compound; space group; case; functional; vacancy-induced Δμ_tot [Bohr magnetons]
Tl6PbI8; Fm-3m; neutral I vacancy; r2SCAN+rVV10; 1